AlO<sub>4</sub>P [I-4], under -1% of biaxial strain in the (001) plane by HSE06@PBE -> calculated largest spacing between adjacent energy levels near the Fermi level 7.633 eV, calculated energy separation between the highest filled and lowest empty states 7.633 eV [lab value: unstrained AlO4P (phase not stated): optical gap = 8.1 eV]
SiGe [P3m1], neutral Ge-on-Si antisite (site 4 of 4), 32-atom cell by HSE -> calculated largest spacing between adjacent energy levels near the Fermi level 0.861 eV, calculated energy separation between the highest filled and lowest empty states 0.861 eV [lab value: Si0.5Ge0.5 (alloy, amorphous): optical gap = 1.43 eV (film, hydrogenated a-Si,Ge:H, about 50 at.% Ge, magnetron sputtered, Tauc plot)]